| Compound | Space group | Functional | Result |
|---|---|---|---|
| monoclinic hafnia | - | DFT-PBE | magnetic moment 0.00 Bohr magnetons per atom |
| Mn6Ni5O23Rb6 | No. 1 | r2SCAN+U | enthalpy of formation -1.59 eV atom⁻¹ |
| double perovskite MgO6OsSr2 | - | DFT-r2SCAN | density ρ 6.60 g/cm^3; energy relative to competing phases -64 meV atom⁻¹; cohesive energy (E_coh) 5.52 eV atom⁻¹; density of states at the Fermi level 0.34 per eV per atom |
| HgNa2S4Sn | No. 31 | DFT-PBE | calculated VBM–CBM gap 1.29 eV |
| LuCdAl | P-6m2 | DFT-r2SCAN | enthalpy of formation -0.38 eV atom⁻¹ |
| HfMnSb2 | No. 164 | DFT-r2SCAN | anisotropy field μ0H_a (r2SCAN) -16.2 T; magnetic hardness parameter κ (r2SCAN) 0.00; BH_max limit from the r2SCAN functional 0 kJ/m³; magnetisation μ_0M computed with the r²SCAN functional 0.53 T |
| Ce3InH | Pm-3m | DFT-PBE | maximum local moment m_max 0.86 μ_B; saturation magnetic polarisation Js 0.38 T; Fermi-level spin polarization magnitude 28 %; energy gain of the FM state over the most stable alternative spin configuration 15 meV per magnetic atom |
| MgCr2O7 (magnesium dichromate) | No. 6 | DFT-PBE | density ρ 1.35 g/cm^3; cohesive energy (E_coh) 5.09 eV atom⁻¹ |